Formula, Space group, Theory, Direct absorption onset at α = 1 μm⁻¹ [eV], Calculated absorption edge offset above Eg [eV], Direct absorption onset at α = 10 μm⁻¹ [eV], Direct-transition absorption coefficient α(589 nm) [per μm], Limiting efficiency of a 0.5-micrometre-thick solar cell based on the direct absorption spectrum [%]
CsFO₃Se, "P2₁/c, no. 14", r2SCAN shifted to the HSE06 gap, 6.45, 0.64, 7.10, 0.00, 0.0
RbLiBe2Br6, R-3, r2SCAN+rVV10 shifted to the HSE06 gap, 6.09, 0.05, 6.63, 0.00, 0.0
Cl₆MgNaSc, "P-31c, no. 163", r2SCAN+rVV10 shifted to the HSE06 gap, 5.58, 0.04, 5.67, 0.00, 0.0
AsCdFMgO₄, "C2/c, no. 15", r2SCAN shifted to the HSE06 gap, 5.06, 0.62, 5.56, 0.00, 0.0
InO₆ScTe, "P312, no. 149", r2SCAN shifted to the HSE06 gap, 4.63, 0.09, 5.26, 0.00, 0.0
NaSbH2Cl8, C2/m, r2SCAN+rVV10 shifted to the HSE06 gap, 3.59, 0.17, 4.08, 0.00, 0.9
CaCl₆GeTl₂, "R-3, no. 148", r2SCAN+rVV10 shifted to the HSE06 gap, 4.57, 0.20, 4.76, 0.00, 0.0
Ba7Mn(BO3)6, R-3, r2SCAN+U shifted to the HSE06 gap, 3.02, 0.00, 3.03, 0.00, 4.2
MoO₅Sr₂, "P1, no. 1", r2SCAN shifted to the HSE06 gap, 3.40, 0.20, 5.52, 0.00, 1.7
La₂MgO₆V, "R-3, no. 148", r2SCAN+U shifted to the HSE06 gap, 2.90, 0.11, 2.91, 0.00, 3.0
InK₃La₂S₆, "C2/m, no. 12", r2SCAN+rVV10 shifted to the HSE06 gap, 3.09, 0.15, 3.29, 0.00, 3.4
Br₆KNaTc, "P-31c, no. 163", r2SCAN+rVV10 shifted to the HSE06 gap, 2.95, 0.05, 3.07, 0.00, 5.1
K₃PO₄·7H₂O, "P2₁, no. 4", r2SCAN shifted to the HSE06 gap, 7.64, 1.33, 8.16, 0.00, 0.0
BiRb₃Se₆Y₂, "C2/m, no. 12", r2SCAN+rVV10 shifted to the HSE06 gap, 3.56, 0.33, 3.63, 0.00, 0.9
Ba₃NaNpO₆, "R-3c, no. 167", r2SCAN shifted to the HSE06 gap, 4.63, 1.54, 5.64, 0.00, 1.1
Na₂O₆Sc₂Tc, "C2/m, no. 12", r2SCAN shifted to the HSE06 gap, 3.75, 0.24, 5.09, 0.00, 0.5